{"compound": "monoclinic MgMnP2O7", "space_group": "#14", "method": "r²SCAN+U", "hole effective mass at 13° from the normal to the bc plane [m_0]": 5.8, "hole effective mass at 13 degrees from the crystallographic c direction [m_0]": 12}
{"compound": "C12H11BrO4S", "space_group": "P-1", "method": "r²SCAN+rVV10", "hole effective mass at 14 degrees from the crystallographic a direction [m_0]": 2.7, "hole effective mass at 4 degrees from the crystallographic c direction [m_0]": 6.5}
{"compound": "CsPbMnCl6", "space_group": "P1", "method": "r²SCAN+U+rVV10", "m* of holes at 9° from the normal to (001) [m_0]": 1.0, "effective mass of holes at 9° to the b-axis [m_0]": 9.2}
{"compound": "CsTl2MnBr5", "space_group": "I4/mcm", "method": "r²SCAN+U+rVV10", "hole effective mass in the ab plane [m_0]": 1.1, "c-axis hole effective mass [m_0]": 14}